| crystal | space group | case | measured | functional | remark | result |
|---|---|---|---|---|---|---|
| GaAlPAs | P3m1 | S substituting for As, 1 in 9 | - | PBEsol+D3 | doubtful | total spin magnetic moment of the cell 0.000 μB; maximum local spin moment 0.000 μB |
| NaLiAl2O4 | C2/m | - | - | DFT (PBEsol) | - | formation energy from the elements -2.67 eV/atom |
| GaTe | - | sheet | - | PW91 | - | ionization potential (IP) 5.36 eV |
| Cd2SeTe | P3m1 | (11-20) surface, 8.9 Å film | - | SCAN | - | theoretical minimum direct energy gap 1.809 eV |
| Cd6S5Te | P3m1 | - | - | DFT (PBEsol) | doubtful | c44 13.46 GPa; VRH Poisson's ratio 0.396 |
| IrO2 | P42/mnm | (100) surface, 4.5 Å film | - | DFT (PBE) | - | average nearest-neighbor distance 1.958 Å; z_max − z_min of the slab's atomic positions 4.096 Å; shortest interatomic contact 1.956 Å |
| InGaSbBi | R3m | - | - | PW91 | doubtful | D(E) averaged from about 0.4 eV below to about 0.4 eV above EF 0.115 states/eV per atom |
| perovskite gadolinium scandate | - | (100) slab, 8.7 Å thick | - | DFT (PBE) | - | ionization potential (IP) 5.72 eV |
| Ta3Si2Ge4 | C2 | - | - | DFT (r2SCAN) | doubtful: it includes the strain energy of another functional's geometry | ΔH_mix relative to TaSi2 (P6222) and TaGe2 (P6222) 22.21 meV per atom |
| zinc-blende InSb | F-43m | (110) surface, 11.5 Å film | ionisation energy 4.77 eV (single crystal, (110) face, 300 K, p-type, 5e14 cm-3, photoelectric emission) | DFT (PBEsol) | - | ionization potential (IP) 4.53 eV |
| MoWO6 | Pm | - | - | rVV10 | - | mean layer spacing 7.090 Å |
| Sc2AlN3 | Immm | (001) surface, 13.7 Å film | - | DFT (PBE) | - | theoretical E_gap 0.70 eV |
| SbVC2 | R3m | - | - | SCAN | doubtful: it includes the strain energy of another functional's geometry | formation energy from the elements 0.72 eV/atom |
| Cr2Cl3Br3 | R3 | 2D form, number of layers: 1 | - | rev-vdW-DF2 | - | magnetic moment per atom 0.75 μB/atom |
| C15 CaAl2 | Fd-3m | Sn substituting for Al, 1 in 16 | - | MACE-MPA-0 (machine-learned potential) | - | ΔE_sub -0.12 eV |
| TiTaSi2 | R-3m | neutral tantalum vacancy defect, relative to the pure elements, supercell of 28 atoms | - | SevenNet-0 (machine-learned potential) | - | formation energy E_f 0.10 eV |